Formula & Symmetry & Method & Result \\
\hline
half-Heusler ZrCoAs & - & DFT-r2SCAN & ρ 7.66 g/cm3; E$_{hull}$ (compound itself excluded from the hull) -3 meV per atom; atomisation energy per atom 5.30 eV per atom \\
RbAu$_2$PO$_4$ & I$\bar{4}$2d & DFT-r2SCAN & ρ 4.03 g/cm3; E$_{hull}$ (compound itself excluded from the hull) 159 meV per atom; atomisation energy per atom 4.19 eV per atom \\
InGa$_2$N$_3$ & Cc & r²SCAN+rVV10 & ρ 6.53 g/cm3; E$_{hull}$ (compound itself excluded from the hull) 36 meV per atom; atomisation energy per atom 4.34 eV per atom \\
Mo$_2$Al$_2$GeSi & P4mm & DFT-r2SCAN & ρ 6.51 g/cm3; atomisation energy per atom 4.73 eV per atom; total density of states (TDOS) at E$_F$ 0.587 per eV per atom \\
La3YIn4Bi4Sb4 & Pm & r²SCAN+rVV10 & ρ 7.96 g/cm3; E$_{hull}$ (compound itself excluded from the hull) 25 meV per atom; atomisation energy per atom 3.80 eV per atom; total density of states (TDOS) at E$_F$ 0.25 per eV per atom \\
ZnPdIn$_2$Te$_4$ & I$\bar{4}$2m & DFT-r2SCAN & ρ 5.93 g/cm3; E$_{hull}$ (compound itself excluded from the hull) 99 meV per atom; atomisation energy per atom 2.83 eV per atom \\
Li$_2$ZnTiO$_4$ & Pmn2$_1$ & r²SCAN+U & ρ 3.59 g/cm3; E$_{hull}$ (compound itself excluded from the hull) 33 meV per atom \\
Ra$_2$GeO$_4$ & Pnma & DFT-r2SCAN & ρ 7.71 g/cm3; E$_{hull}$ (compound itself excluded from the hull) -74 meV per atom; atomisation energy per atom 5.22 eV per atom \\